Calculated properties

Task: estimate the HSE12s result for the (11-20) facet of rhombohedral Zr₂InN in R-3m, No. 166 (6.5 Å thick layer) (remark: doubtful: it includes the strain energy of another functional's geometry).
Answer: surface energy γ 1.71 J/m^2